Within B1WC, an As_P center (site 1 of 2) in Cu₃P₂O₈ [R3] (1 in every 4 substituted) (remark: not the ground state) is found to have a calculated gap between the highest occupied and lowest unoccupied levels of 2.593 eV, a total spin moment per cell of 6 μ_B and a maximum site-projected spin moment of 0.706 μ_B. Within HSE06 hybrid DFT, a Sb_As center in In₆N₂P₃As [Cm] (1 in every 4 substituted) is found to have a calculated gap between the highest occupied and lowest unoccupied levels of 0.024 eV. Within PBE0, a neutral Hf vacancy (site 1 of 3) in Hf3TiS2Se6 [P3m1] (48-atom cell) (remark: doubtful: the moment doesn't fit the electron count, so bands are partly filled on this k-mesh) is found to have a calculated gap between the highest occupied and lowest unoccupied levels of 0.000 eV, a total spin moment per cell of 1 μ_B and a maximum site-projected spin moment of 0.295 μ_B. Within HSE06 hybrid DFT, a neutral Se-on-S antisite in Hg4SSe2Te [I-42m] (32-atom cell) is found to have a calculated gap between the highest occupied and lowest unoccupied levels of 0.016 eV.